At the r2SCAN+rVV10//rev-vdW-DF2 level, bond cleavage in CH3OH* yielding CH2OH* + H* on ε-TaN(10-11) terminated by N atoms (remark: not checked against measurements) shows a ΔrE for separately adsorbed species of -0.71 eV.